Calculated properties

Fr$_{2}$RbBiCl$_{6}$ in P2$_{1}$/c / r2SCAN+rVV10 / cell volume per atom: 37.0 Å3/atom